Simulation summary

DFT (r2SCAN) predicts that an interstitial hydrogen atom in Rh₃Ga₂Ge₅ in I4/mmm has a binding energy of an extra hydrogen atom to the host lattice of -0.89 eV, a volume change on inserting one H atom of 3.2 Å^3 and a change in total magnetic moment of the cell on adding one H atom of 0.00 μ_B. r²SCAN gives GaAs, doped with 10^19 cm⁻³ Zn, grown at 900 °C with anion share 0.66 (remark: in holes, at the solubility limit) a log10 of the doping limit in cm⁻³ of 20.74. r²SCAN+rVV10 predicts that cerium monophosphide(100) surface in Fm3̄m has an E_vac − EF of 3.20 eV. DFT (r2SCAN) gives YMgCu₄ in F4̄3m a magnetization M of 0.00 μ_B/atom.